First-principles data

Calculations on an orthorhombic Cu₆PdO₈(010) slab (Immm, no. 71) with r²SCAN yield a surface formation energy of 0.96 J m-2.